Calculated properties

aluminium nitride (space group P6<sub>3</sub>mc, hexagonal), ordered alloy with Be on 1 of 8 Al sites, wurtzite structure, neutral Al7BeN8 cell of symmetry P3m1, in tension along [0001], other stresses relaxed / HSE06 on r2SCAN geometries (remark: the cell distorts with no load, and only one orientation of that was followed; on a coarse k-mesh that may miss the band edges) / band gap (from the highest filled to the lowest empty level, so zero if the guest adds carriers, at r2SCAN's highest stress) 1.16 eV
cadmium(II) telluride (space group F-43m, cubic), cleavage on the (100) plane, cut between atomic planes 1.64 Å apart, with Te outermost on one side and Cd on the other / DFT-r2SCAN (remark: on a k-mesh that may miss the band edges) / calculated band gap (at a rigid opening of 0.15 Å) 1.10 eV / calculated band gap (at a rigid opening of 0.3 Å) 1.00 eV / calculated band gap (at a rigid opening of 0.45 Å) 0.86 eV / calculated band gap (at a rigid opening of 0.6 Å) 0.67 eV / calculated band gap (at a rigid opening of 0.8 Å) 0.39 eV / calculated band gap (at a rigid opening of 1 Å) 0.00 eV